Crystal & Symmetry & System & Method & Remark & Result \\
\hline
InGaZnO$_4$ quenched into the amorphous state at 270 K ps⁻¹ & - & Ga atom (bonded to 4 O; 3.81 Å from the defect) at an O vacancy holding one H (charge +1; as H on metal; the missing O was bonded to 2 In and 2 Zn; nearest metals Zn at 1.7 Å, Zn at 2.0 Å, In at 2.1 Å, In at 3.0 Å and In at 3.5 Å) & LAK on r2SCAN geometries & such values missed their lab check; a learned potential made the glass & C_Q(⁷¹Ga) -18.4 MHz \\
amorphous In-Ga-Zn oxide (In:Ga:Zn = 5:1:6) & - & O atom (bonded to 1 In and 3 Zn at 1.91 to 2.29 Å), defect-free, quenched sample 2 & r2SCAN with semicore states & such values missed their lab check; a learned potential made the glass & ¹⁷O NMR quadrupolar coupling parameter C_Q 3.52 MHz \\
Al(CH$_3$CH(CH$_2$)CH$_3$)2(Cp)* → Al(CH$_3$CH(CH$_2$)CH$_3$)2* + (Cp)* on the Al/Rh-terminated RhAl(110) surface & - & - & harmonic transition-state theory on RPBE//rev-vdW-DF2 & no saddle was found on the path & log10(k$_1$/s⁻¹), forward step, T = 200 °C 12.9; log10(k$_1$/s⁻¹), forward step, T = 300 °C 13.0; log10(k$_1$/s⁻¹), forward step, T = 400 °C 13.0; log10 of the reverse reaction rate per site in s⁻¹ at unit coverages and 300 °C 8.1; log10 of the reactive uptake coefficient per gas-surface collision at T = 300 °C -6.3 \\
the aqueous cleavage of the Si-Ge bond of Si(GeH3)3-GeH3 (a cluster model of SiGe) by HF & - & 3 further explicit waters, etchant at 1 mol/L, associative path & PBE0-D3(BJ)/SMD//B3LYP-D4 & this method missed its lab check; rough, as its top isn't a saddle; ωB97M-V's barriers for Ge and SiGe are far above those from measured etch rates & Gibbs free energy barrier at 25 °C (largest rise from the reactants or any preceding minimum) 131.9 kJ mol⁻¹; log10 of the Eyring rate constant per bond (s⁻¹) at 25 °C and 1 M etchant -10.3 \\
ferroelectric orthorhombic HfO$_2$ & - & $\mathrm{H_{i}}$-$\mathrm{Mg_{Hf}}$, most stable geometry for each charge state & hybrid DFT (HSE06) & the pair may not be bound; not checked against measurements & relaxation volume of the defect with charge -3, electron chemical potential at the VBM 6.5 Å³; relaxation volume for q = -3, E$_F$ at the CBM 2.3 Å³; biaxial strain coefficient of the formation energy ((001) plane, tensile strain positive) in charge state -3, Fermi energy at the valence-band maximum -59 meV/%; dE_f/dε (uniaxial stress ∥ [100], tensile ε > 0, q = -3, E$_F$ = E$_{VBM}$) 51 meV/% \\
Si–H bond scission by OH⁻(aq) in the SiGe model cluster Si(GeH$_3$)F$_2$–H & - & associative pathway, 3 additional explicit waters, etchant concentration 1 mol/L & ωB97M-V/SMD//B3LYP-D4 & this method missed its lab check & E$_{el}$(reactant complex) − E$_{el}$(separated reactants) -21.0 kJ mol⁻¹; ΔE$_{elec}$ of the first intermediate (adduct) vs. separated reactants -133.3 kJ mol⁻¹; relative electronic energy of TS2 (Si-H scission, separated reactants as zero) -45.0 kJ mol⁻¹; ΔE$_{el}$(separated reactants → IM2, bond broken and new group on the central atom) -41.1 kJ mol⁻¹; ΔE(TS3) vs. separated reactants (2 H transfers) -35.3 kJ mol⁻¹; electronic energy of the product complex relative to the isolated reactants -196.8 kJ mol⁻¹ \\
wurtzite AlN doped with 8.33% Sc on the cation sites & - & (0001) film, ε$_{xx}$ = ε$_{yy}$ = +1%, single SQS cell (Al$_{44}$Sc$_4$N$_{48}$), single ferroelectric domain & DFT (LDA) & not checked against measurements & elastic stiffness constant C$_{11}$ 354 GPa; elastic stiffness constant C$_{12}$ 137 GPa; elastic stiffness constant C$_{13}$ 122 GPa; elastic stiffness constant C$_{33}$ 285 GPa; elastic stiffness constant C$_{44}$ 115 GPa \\
Rh atom occupying an Ta site in amorphous TaC & - & unweighted average over sites & DFT (r2SCAN) & a learned potential made the glass & Bader effective charge of Rh, positive for electron loss -0.14 e; volume enclosed by the zero-flux surfaces around Rh 16.8 Å³; Rh magmom 0.0 μ_B; shortest interatomic distance from Rh 2.09 Å \\
dried amorphous SiO2, with strained, exposed Si and 1.4 free OH per nm² & - & F atom (bonded to Xe, and to Si of the surface) of intact adsorbed XeF2, coverage 0.69 per nm² & PBEsol ΔSCF on r2SCAN+rVV10 geometries & not checked against measurements; one small patch, and a learned potential made the glass; the surface is metastable, as it has a lower form; at best metastable, as a reacted form is lower; less sure, as electrons probably drifted into a level that the hole pulls down & F 1s core-level shift (CLS) from the line of F bound to Xe in gas-phase XeF$_2$ 1.29 eV \\
tetragonal MoSi$_2$ & I4/mmm, No. 139 & free-standing (110) slab, 1.13 nm thick,, number of atomic layers N = 5 & RPBE on rescaled r2SCAN geometries & - & DOS at E$_F$ 0.315 states/(eV atom) \\
the gas-phase dissociative electron attachment e⁻ + CH3CCl3 → CH3CCl2⁻ + Cl & - & parent molecule: 1,1,1-trichloroethane & ωB97M-V//ωB97X-D3(BJ) & not checked against measurements & reaction threshold energy from thermochemistry at 0 K 1.89 eV \\
cubic NiAl & Pm$\bar{3}$m, No. 221 & random substitution of nickel by aluminum, concentration 6% on the nickel sublattice, 2.8 per 100 sites overall & LDA on PBEsol geometries & - & DOS at E$_F$ 0.36 states/(eV atom) \\
a-Si$_3$N$_4$ with an areal density of 4.3 per nm² for NH$_2$ and 4.3 per nm² for NH & - & bis(ethylcyclopentadienyl)ruthenium adsorbed on a full inhibitor layer of pivalic acid (bound by tBuCOOH + NH2* → C5H9O2* + NH3; 3.4 per nm²), 1.16 nm² periodic slab model & r2SCAN+rVV10 & one patch of a glass that a learned potential made; the slab has a lower form & shortest distance from the molecule's C to an inhibitor's H 2.60 Å; z(Ru, precursor) − z(top heavy atom, undisturbed layer) 3.2 Å; net QTAIM (Bader) charge of the adsorbed species 0.00 e \\
H-covered Ge(111) & - & reaction SnH4(g) + H* → SnH3* + H2(g) (exchange with a surface group; the two bonds swap partners) at a surface Ge atom, 1.25 nm² simulation cell & transition-state theory on RPBE//r2SCAN+rVV10 & not checked against measurements & log₁₀ of the rate of crossing the barrier from the gas, per free site, in s⁻¹, at p = 1 Torr and T = 300 °C -11.9; log₁₀ of the rate of crossing the barrier from the gas, per free site, in s⁻¹, at p = 1 Torr and T = 400 °C -9.6; log₁₀ of the rate of crossing the barrier from the gas, per free site, in s⁻¹, at p = 1 Torr and T = 500 °C -7.8 \\
silicon (100) surface in the 2×1 reconstruction with one hydrogen atom at each end of every dimer & - & etch step (*Si)2(*SiH)SiH + HCl(g) → (*Si)2SiHCl + *SiH2 (HCl breaking the Si-Si dimer bond; biaxially strained by -2%), lateral cell size: 1.14 nm² & r2SCAN+rVV10 & - & new Si-Cl bond length in the product 2.07 Å; new Si-H bond length in the product 1.48 Å \\
tetragonal Ir$_3$Si & I4/mcm, No. 140 & - & RPBE//rev-vdW-DF2 & not checked against measurements & free energy of formation at 200 °C from harmonic phonons -0.368 eV per atom; free energy of formation at 300 °C from harmonic phonons -0.368 eV per atom; free energy of formation at 400 °C from harmonic phonons -0.369 eV per atom \\
F on O's site in amorphous In-Ga-Zn oxide (In:Ga:Zn = 1:1:4) & - & mean over sites & hybrid DFT (HSE06) & a learned potential made the glass; not checked against measurements; some of its traps are shallow in r2SCAN, and may ionise in a larger cell & (+/-) defect level below the bottom of the conduction band -0.74 eV \\
Cu & Fm-3m & free-standing 1.24 nm thick (111) film, 6 atomic layers, with 9 H atoms/nm² adsorbed in an ordered layer on the top face & DFT (r2SCAN) & not checked against measurements & hydrogen adsorption energy ΔE$_{ads}$ per adatom (referenced to ½ H$_2$, negative if favorable, without zero-point correction) -0.27 eV \\
amorphous indium gallium zinc oxide with an atomic ratio of In:Ga:Zn = 1:2:1 & - & Zn atom (bonded to 4 O; to 5 O without the defect; 2.11 Å from the defect) at an O vacancy (charge 0; the missing O was bonded to 2 Ga and 1 Zn; nearest metals Ga at 1.5 Å, Ga at 1.6 Å, Zn at 2.1 Å, Zn at 3.4 Å and Ga at 3.5 Å) & HSE06 on r2SCAN geometries & such values missed their lab check; a learned potential made the glass & ⁶⁷Zn quadrupole coupling constant (C_Q) -26.5 MHz \\
gas-phase dissociative electron attachment e⁻ + Si(OH)(OtBu) → Si(OH) + OtBu⁻ & - & - & B2GP-PLYP-D3(BJ)//ωB97X-D3(BJ) & not checked against measurements & reaction threshold energy from thermochemistry at 0 K 3.06 eV \\
interstitial Pt inside the layer in free-standing monolayer 1T-PtSe2 & - & - & r2SCAN+rVV10 & - & charge state with the lowest formation energy at midgap E$_F$ 0.00 e \\
the bcc W(110) / 15.1 O atoms per nm² / fcc Cu(111) junction & - & listed from the bottom up, matched at 14:18 surface cells, strained by up to 1.3%, each crystal's close-packed rows turned from the last one's by 6° & PBEsol with spin–orbit coupling + Landauer transport & the same calculation in r2SCAN missed its lab check on sharp joins of pure metals; an idealized interface & resistance-area product 5.37 fΩ m²; average probability that an electron coming from the lower W is reflected 79.4 %; mean electron reflectance for downward incidence from the upper Cu 86.2 %; Landauer conductance per unit area 0.1541 ×10¹⁵ S/m² \\
non-crystalline In-Zn oxide of metal composition In:Zn = 2:1 & - & In atom (bonded to 5 O; 2.62 Å from the defect) at interstitial H (charge +1; as a hydroxyl; nearest metals Zn at 2.4 Å, Zn at 2.5 Å, In at 2.6 Å, In at 2.7 Å and In at 2.9 Å) & DFT (r2SCAN) & such values missed their lab check, which had only other elements; a learned potential made the glass & nuclear quadrupole interaction constant C_Q(¹¹⁵In) 193 MHz; electric field gradient asymmetry parameter 0.63 \\
isolated neutral Cd–Bi atom pair & - & head-on approach along the lowest potential curve found, at the stated c.m. energy & scalar-relativistic Hartree-Fock & not checked against measurements & distance of closest approach at 300 eV 1.039 Å; distance of closest approach at 1000 eV 0.775 Å; distance of closest approach at 3000 eV 0.568 Å \\